DFT results

HSE06 ΔSCF run on Al2O3 on In0.5Ga0.5As(001) with As termination, As atom (bonded to 1 Al at 2.43 Å, 1 Ga at 2.44 Å and 1 In at 2.61 Å; 4.5 Å from the defect's centre; 1.0 Å into the In0.5Ga0.5As from the interface) at an As dangling bond (backed by one Al, one Ga and one In) (charge -1; 0.8 Å into the In0.5Ga0.5As from the interface) in a stack (remark: atoms' shifts narrowly missed their lab check; one small model of the interface; the alloy is an ordered stand-in) finished: core-level As 3d binding-energy shift (relative to the same atom without the defect) = -0.22 eV
r²SCAN ΔSCF run on zincblende GaAs (space group F-43m), nearest-neighbor C_As–V_As pair, charge 0, atom: As with 4 Ga at 2.41 to 2.48 Å, 4.0 Å from the defect (remark: such values missed their lab check; one k-point can split like atoms by about 0.3 eV) finished: core-level As 3d binding-energy shift (relative to the perfect crystal) = 0.15 eV, initial-state part of the As 3d shift (relative to the perfect crystal) = 0.17 eV, final-state (screening) part of the As 3d shift (relative to the perfect crystal) = -0.02 eV